- orthorhombic Y3Mg2Ir2PdZn (space group Amm2, orthorhombic): r2SCAN interband imaginary permittivity ε″ at 0.5 eV 70, interband imaginary permittivity ε″ at 0.75 eV 44, interband imaginary permittivity ε″ at 1 eV 41, interband imaginary permittivity ε″ at 1.25 eV 35, interband imaginary permittivity ε″ at 1.5 eV 29, interband imaginary permittivity ε″ at 2 eV 17
- tetragonal MgPd5Te (space group P4/mmm, tetragonal): r2SCAN interband imaginary permittivity ε″ at 3 eV 10, interband imaginary permittivity ε″ at 5 eV 5.0
- orthorhombic Y8Rh3Pt2 (space group Cmmm, orthorhombic): r2SCAN interband imaginary permittivity ε″ at 0.5 eV 52, interband imaginary permittivity ε″ at 0.75 eV 23, interband imaginary permittivity ε″ at 1 eV 23, interband imaginary permittivity ε″ at 1.25 eV 22, interband imaginary permittivity ε″ at 1.5 eV 20, interband imaginary permittivity ε″ at 2 eV 14
- tetragonal MgAg2Al (space group P4/mmm, tetragonal): r2SCAN interband imaginary permittivity ε″ at 3 eV 9.3, interband imaginary permittivity ε″ at 5 eV 1.9
- TaRuIrPt (space group Pmmm): r2SCAN interband imaginary permittivity ε″ at 3 eV 34, interband imaginary permittivity ε″ at 5 eV 13
- Ba2Sr2Ga3 (space group C2/m): r2SCAN interband imaginary permittivity ε″ at 3 eV 6.3, interband imaginary permittivity ε″ at 5 eV 3.5
- B2 EuCd: r2SCAN interband imaginary permittivity ε″ at 3 eV 8.8, interband imaginary permittivity ε″ at 5 eV 3.6
- orthorhombic LaIrZn2 (space group Cmcm, orthorhombic): r2SCAN interband imaginary permittivity ε″ at 3 eV 16, interband imaginary permittivity ε″ at 5 eV 6.8
- monoclinic In7Ga2Bi2 (space group C2/m, monoclinic): r2SCAN interband imaginary permittivity ε″ at 3 eV 8.2, interband imaginary permittivity ε″ at 5 eV 1.6
- hexagonal YRh2 (space group P63/mmc, hexagonal): r2SCAN interband imaginary permittivity ε″ at 0.5 eV 94, interband imaginary permittivity ε″ at 0.75 eV 86, interband imaginary permittivity ε″ at 1 eV 58, interband imaginary permittivity ε″ at 1.25 eV 42, interband imaginary permittivity ε″ at 1.5 eV 35, interband imaginary permittivity ε″ at 2 eV 30
- monoclinic Ca2GaSi2 (space group C2/m, monoclinic): r2SCAN interband imaginary permittivity ε″ at 0.5 eV 25, interband imaginary permittivity ε″ at 0.75 eV 27, interband imaginary permittivity ε″ at 1 eV 19, interband imaginary permittivity ε″ at 1.25 eV 12, interband imaginary permittivity ε″ at 1.5 eV 11, interband imaginary permittivity ε″ at 2 eV 11
- tetragonal ScTiCu4ZnAl (space group P4/mmm, tetragonal): r2SCAN interband imaginary permittivity ε″ at 3 eV 11, interband imaginary permittivity ε″ at 5 eV 14
- hexagonal SrNi6Ge4 (space group P-6m2, hexagonal): r2SCAN interband imaginary permittivity ε″ at 0.5 eV 80, interband imaginary permittivity ε″ at 0.75 eV 60, interband imaginary permittivity ε″ at 1 eV 29, interband imaginary permittivity ε″ at 1.25 eV 21, interband imaginary permittivity ε″ at 1.5 eV 21, interband imaginary permittivity ε″ at 2 eV 18
- orthorhombic Zr6C4Sb (space group Cmcm, orthorhombic): r2SCAN interband imaginary permittivity ε″ at 0.5 eV 52, interband imaginary permittivity ε″ at 0.75 eV 37, interband imaginary permittivity ε″ at 1 eV 27, interband imaginary permittivity ε″ at 1.25 eV 20, interband imaginary permittivity ε″ at 1.5 eV 17, interband imaginary permittivity ε″ at 2 eV 15
- InZr4N3 (space group P63/mmc): r2SCAN interband imaginary permittivity ε″ at 0.5 eV 58, interband imaginary permittivity ε″ at 0.75 eV 51, interband imaginary permittivity ε″ at 1 eV 53, interband imaginary permittivity ε″ at 1.25 eV 46, interband imaginary permittivity ε″ at 1.5 eV 34, interband imaginary permittivity ε″ at 2 eV 25
- rhombohedral Y2MgP (space group R-3m, rhombohedral): r2SCAN+rVV10 interband imaginary permittivity ε″ at 3 eV 10, interband imaginary permittivity ε″ at 5 eV 5.6